HSE06 run on BaSr2CaO4 in Cmmm finished: average distance from Ca to its 6 nearest neighbors = 2.484 angstrom
r2SCAN run on Ca2MgY3Te3Se3 in Cm finished: average distance from Ca to its 6 nearest neighbors = 3.023 angstrom, average distance from Mg to its 6 nearest neighbors = 2.909 angstrom